Computed values

[r2SCAN+rVV10] antipolar o-HfO2 (Pbca) with Ce substituted at 25% of the cation sites, stress-free, one quasi-random Hf24Ce8O64 cell: average Bader charge of Ce = 2.41 e, average Bader charge of Hf = 2.73 e, average Bader charge of O = -1.32 e
[LDA on r2SCAN+rVV10 geometries] vacuum-separated HfO2 (110) slab containing 6 cation planes and constructed from the tetragonal structure (space group P42/nmc), indexed on a 3.6 × 3.6 × 5.2 Å cell, with 2 × (O replaced by NH) on each face per 26 Å² cell (remark: not checked against measurements; it may have no barrier to the lower form; sensitive to the arrangement of H; only metastable): abs(E_vac(top face) − E_vac(bottom face)) = 0.00 eV
[HSE06-D3(BJ)//r2SCAN+rVV10] a-SiO2 (4.1 OH/nm²), reaction O-H* + HfCl4 → O-HfCl3* + HCl at a full inhibitor layer of 2,2,6,6-tetramethyl-3,5-heptanedione (enol) (bound by Hthd + OH* → C11H19O2* + H2O; 1.4 per nm²), less one molecule per cell,, 1.45 nm² cell (remark: not checked against measurements; one patch of a glass that a learned potential made; the slab has a lower form): transition-state level, with the zero of energy at the separated reactants = -1.03 eV, reaction barrier from the adsorbed state = 0.52 eV, increase in TS energy caused by the inhibitor, relative to the uninhibited surface, each at its best site = -0.30 eV, energy change of reaction from isolated reactants to adsorbed products = -1.14 eV, overall reaction energy, separated reactants to separated products = -0.78 eV
[HSE06 on r2SCAN geometries] amorphous indium gallium zinc oxide with an atomic ratio of In:Ga:Zn = 3:1:2, O atom (bonded to 3 In and 1 Zn; 3.01 Å from the defect) at interstitial H (charge +1; as a hydroxyl; nearest metals In at 2.6 Å, In at 2.6 Å, In at 2.7 Å, Ga at 2.8 Å and Ga at 2.9 Å) (remark: such values missed their lab check; a learned potential made the glass): oxygen-17 quadrupolar coupling C_Q = 2.42 MHz
[rev-vdW-DF2] Al(CH3)2* on Al/Ni-terminated NiAl(110): closest Al(ads)–Ni(surf) contact = 2.54 angstrom, nearest-neighbour distance from adsorbate Al to surface Al = 2.91 angstrom, d_Al–C of the adsorbed species = 1.99 angstrom, d_C–H of the adsorbed species = 1.10 angstrom
[DFT (r2SCAN)] polar orthorhombic (Pca21) ZrO2 with V on 12.5% of the cation sites and N on 6.25% of the anion sites, stress-free, one quasi-random Zr28V4O60N4 cell (remark: the polar phase is strongly distorted; a more distorted form of the stress-free polar phase is lower): tr(ε^S)/3 (static, relative) = 29.8, ε_aa(0) at fixed strain, a being the long axis = 21.9, ε_22^S (static) = 33.0, static dielectric constant along the polar c axis at fixed strain = 34.4
[LAK on r2SCAN geometries] InGaZnO4 quenched into the amorphous state at 3 K ps⁻¹, Ga atom (bonded to 4 O; 2.53 Å from the defect) at interstitial H (charge -1; as a hydroxyl; nearest metals Ga at 2.4 Å, Zn at 2.5 Å, Ga at 2.5 Å, Zn at 2.7 Å and Zn at 2.8 Å) (remark: such values missed their lab check; a learned potential made the glass; it may ionize in a larger cell; metals trap two of the electrons, and in HSE06 such forms are almost never as stable as charge +1; includes a lasting rearrangement of the glass): ⁷¹Ga quadrupole coupling constant (C_Q) = -18.1 MHz
[HISS] substitutional H on an O site in amorphous indium zinc oxide (In/Zn = 1/1), mean over sites (remark: a learned potential made the glass; not checked against measurements; leaves out sites that trap nothing, so probably too deep for the whole film; some of its traps are shallow in r2SCAN, and may ionise in a larger cell): (1+/1−) charge transition level below the CBM = -0.81 eV, CTL (+1/-1) depth from the CBM, including any downhill hop at each charge = -0.88 eV
[RPBE + transition-state theory with a kT/h prefactor] near-interface Si dangling bond backed by three O, SiO2 on Si0.75Ge0.25(001) strained to Si, 3.6 Å into the amorphous SiO2 from interface 2, total charge 0, reaction: Si-H → bare Si + H on a nearby anion (remark: one path at one site in one model; the same calculation in HSE06 missed its lab check): common logarithm of the forward rate coefficient in s⁻¹, with zero-point correction, at 125 °C = -30.0, common logarithm of the forward rate coefficient in s⁻¹, with zero-point correction, at 400 °C = -12.2, decadic logarithm of the ZPVE-corrected rate constant of the reverse reaction in s⁻¹ at 125 °C = -0.2, decadic logarithm of the ZPVE-corrected rate constant of the reverse reaction in s⁻¹ at 400 °C = 5.4
[HSE06 on r2SCAN geometries] amorphous indium gallium zinc oxide with an atomic ratio of In:Ga:Zn = 4:2:3, Zn atom (bonded to 4 O; 3.49 Å from the defect) at an O vacancy holding one H (charge +1; as H on metal; the missing O was bonded to 1 In, 1 Ga and 2 Zn; nearest metals Ga at 1.7 Å, Zn at 2.1 Å, In at 2.5 Å, Zn at 2.8 Å and Zn at 3.5 Å) (remark: such values missed their lab check; a learned potential made the glass): ⁶⁷Zn quadrupolar coupling constant C_Q = 5.1 MHz
[PBE0-D3(BJ)] gas-phase reaction PH2(SiMe3) → PH + SiHMe3 (remark: not checked against measurements): ΔH(298 K) of reaction = 249.4 kJ/mol, molar reaction entropy Δ_rS_m at 298 K and 1 bar = 136 J/(mol K)
[scalar-relativistic Hartree-Fock] Te + Lu system (two neutral atoms in free space), lowest electronic state found, relative to the separate atoms (remark: not checked against measurements): E_int at R = 1.5 Å = 41.10 eV, E_int at R = 1.6 Å = 28.55 eV, E_int at R = 1.8 Å = 12.66 eV, E_int at R = 2 Å = 4.295 eV, E_int at R = 2.2 Å = 0.008 eV, E_int at R = 2.4 Å = -1.931 eV
[rev-vdW-DF2] Al(CH3)2BrCl* dissociation to Al(CH3)2Br* + Cl* on the (110) face of the γ phase of TiAl, Al-terminated (remark: this method missed its lab check; no saddle, as the path falls straight to the products): activation energy along the proposed path, from the adsorbed reactant = 0.53 eV
[DFT (PBEsol)] Zn+Ta co-substituted AlN in the zinc blende structure (cation site fractions: Zn 4.17%, Ta 2.08%), stress-free, one quasi-random Al45Zn2TaN48 cell (remark: the same calculation in HSE06 missed its lab check): calculated band gap (counting any defect levels) = 1.8 eV
[transition-state theory on optB88-vdW//r2SCAN+rVV10] clean Ru(0001), HfCl4 adsorbed on a full inhibitor layer of methanethiol (bound by MeSH → CH3S* + ½ H2; 6.3 per nm²), less one molecule per cell,, 1.57 nm² cell, gas at 10 Pa (remark: not checked against measurements; with estimated vibrations): log10 of the equilibrium fractional coverage of the molecular (non-dissociated) precursor state at 250 °C, ignoring its reactions = -0.1
[hybrid DFT (HSE06)] vacant O site near the boundary between non-crystalline Al2O3 and non-crystalline InGa3Zn2O8, 4.9 Å into the amorphous InGa3Zn2O8 from interface 1, at a site bonded to 1 Ga + 1 In + 1 Zn (remark: one site in one model; shallow levels aren't counted; a lower structure may be missing): preferred charge state for a Fermi level at the valence band top of amorphous InGa3Zn2O8 = 2 e, stable charge state with the Fermi level at the conduction band minimum of a-InGa3Zn2O8 = 0.00 e